First-principles data

formula & system & method & remark & calculated centre of gravity of the majority-spin impurity band in the band gap above the top of the valence band [eV] & calculated minimum energy E$_{min}$ of the impurity-derived majority-spin gap states (vs. VBM) [eV] & calculated height of the majority-spin in-gap dopant band top above the VB edge [eV] & electron occupancy of the in-gap impurity band in the majority-spin channel [%] & weight of the majority-spin in-gap impurity states on the Mg site [%] & contribution from the neighbours of Mg to the impurity band in the band gap (majority spin) [%] \\
\hline
4H polytype of SiC (P6₃mc) in which magnesium occupies 1.56% of the carbon sites (7.6×10²⁰ dopants per cm³) & ordered neutral dopant array, h-type site with 4 silicon neighbours, undoped r2SCAN cell, mirror (m) site symmetry, no spin-orbit coupling & TASK on r2SCAN geometries & not checked against measurements; another form is close in energy, and other methods may prefer it & 1.56 & 1.27 & 1.84 & 100 & 5 & 38 \\